Simulation summary

VASP (PBEsol with hybrid band edges) run on Na-doped SnSe (10^20.2 cm⁻³) grown at 550 °C with an anion share of 1 finished: common logarithm of the number of holes per cubic centimeter = 20.20, log10 of the solubility limit in cm⁻³ = 20.16, dopant supersaturation = 0.0153 eV
VASP (PBEsol with hybrid band edges) run on MoS2, doped with 10^19.3 cm⁻³ Ta, grown at 600 °C with anion share 0.3 and 10^−3.5 bar of hydrogen, annealed at 425 °C (remark: hydrogen from H2 or its compound with the anion, whichever gives it the lower chemical potential) finished: common logarithm of the number of holes per cubic centimeter = 18.00, acceptor ionization energy EA = 0.190 eV, log10 of the solubility limit in cm⁻³ = 20.48, dopant supersaturation = -0.423 eV
VASP (PBEsol with hybrid band edges) run on Na-doped SnO (10^19.5 cm⁻³) grown at 700 °C with an anion share of 1 finished: common logarithm of the number of holes per cubic centimeter = 19.35, acceptor ionization energy EA = 0.0606 eV, base-10 logarithm of the compensating charge per cubic centimeter = 16.19, dopant supersaturation = 0.0467 eV
VASP (PBEsol) run on Na-doped SnS (10^17 cm⁻³) grown at 295 °C with an anion share of 1 finished: common logarithm of the number of holes per cubic centimeter = 18.92, acceptor ionization energy EA = 0.00140 eV, log10 of the solubility limit in cm⁻³ = 20.08, dopant supersaturation = -0.518 eV